Calculated properties

The (10-11) surface of LiTaO3 (R3c) (LiNbO3-type structure, 16.9 Å slab, with a stepped cut in a cell of 5.47 × 9.09 Å at 86°, on one of the slab's two faces, for the Li atom 0.71 Å below the outermost atom) was studied in r2SCAN (remark: may depend on the slab's thickness; the slab may have begun to change phase, so it may depend on the thickness), where its Bader charge equals 0.92 e and its shortest Li-O distance equals 1.887 Å. The (111) surface plane of ZrN (Fm-3m) (15.9 Å slab with stepped termination, surface cell a = 6.49 Å, b = 6.49 Å, γ = 60°, one of its two surfaces, Zr site at depth 2.40 Å from the outermost atom) was studied in r2SCAN (remark: r2SCAN probably overstates the clean faces' magnetism), where its Bader charge equals 1.73 e, its shortest Zr-N distance equals 2.234 Å and its atomic magnetic moment equals 0.03 μB. Within r2SCAN, the (0001) surface plane of SiO2 (P3121) (α-quartz structure, 16.2 Å slab, cut between atomic planes 0.54 Å apart, with O outermost on both sides, reconstructed in a cell of 4.91 × 8.51 Å, for the O atom 0.06 Å below the outermost atom) (remark: the slab may have begun to change phase, so it may depend on the thickness; the clean faces are a reconstruction, which may need heat to form; may depend on the slab's thickness) is found to have a Bader charge of -1.63 e and a shortest O-Si distance of 1.607 Å. The (101) surface plane of VAl3 (I4/mmm) (tI8 D0₂₂, stepped surface, 17.0 Å slab, 4.89 Å × 7.21 Å cell, interaxial angle 74°, Al atom whose height is 0.69 Å below the outermost atom) was studied in r2SCAN (remark: r2SCAN probably overstates the clean faces' magnetism), where its Bader charge equals 0.02 e, its shortest Al-Al distance equals 2.679 Å and its atomic magnetic moment equals 0.06 μB.